Simulation summary

- NiSi2 (Fm-3m), -2.25% uniaxial strain along [110], other dimensions held: PBE (remark: without LO-TO splitting) highest Γ-point phonon frequency 338 cm^-1